{"formula": "AlO2Rb", "sg": "I-42d, tetragonal", "xc": "WC", "calculated min. direct gap [eV]": 3.888}
{"formula": "VNbO4", "sg": "I41/a", "case": "(001) surface, 5.1 Å film", "xc": "r2SCAN+D3(BJ)-ATM", "VBM depth below vacuum [eV]": 4.9}